Calculated properties

With PET-MAD, we obtain for the (102) surface of LaMgSnSb [P4/nmm] an energy of the NH3 dissociation transition state, optimised and evaluated with a machine-learned interatomic potential of -0.45 eV, a ΔE_ads of undissociated NH3 (relaxed and computed with an ML potential) of -1.25 eV and a NH3 dissociation final-state energy EFS (adjacent fragments, ML potential energies and geometries) of -1.78 eV.

With PET-MAD, we obtain for the Zn2Ba4SiSb3(100) surface [Cm] an energy of the NH3 dissociation transition state, optimised and evaluated with a machine-learned interatomic potential of 0.45 eV, a ΔE_ads of undissociated NH3 (relaxed and computed with an ML potential) of -0.55 eV and a NH3 dissociation final-state energy EFS (adjacent fragments, ML potential energies and geometries) of -0.81 eV.

Calculations on the MgCa2Ge2(201) surface [P4/mbm] with PET-MAD yield an energy of the NH3 dissociation transition state, optimised and evaluated with a machine-learned interatomic potential of 0.13 eV, a ΔE_ads of undissociated NH3 (relaxed and computed with an ML potential) of -0.84 eV and a NH3 dissociation final-state energy EFS (adjacent fragments, ML potential energies and geometries) of -0.67 eV.